Formula	Space group	Case	Functional	Remark	Fermi contact hyperfine parameter a of ¹¹⁵In [MHz]	Anisotropic ¹¹⁵In hyperfine interaction constant b (A∥ = a + 2b) [MHz]
bixbyite In2O3	Ia-3	Mg on In's site next to Mg on In's site, charge -1, spin 1/2, on the In site with 6 O at a mean 2.18 Å and the In site with 6 O at a mean 2.19 Å, about C1 symmetry, nucleus: In with 5 O at 2.11 to 2.20 Å, 2.56 Å from the atom with the most spin	r2SCAN on HSE06 geometries	this charge is never the stable one; the isotropic part lacks core polarization	-221	0.98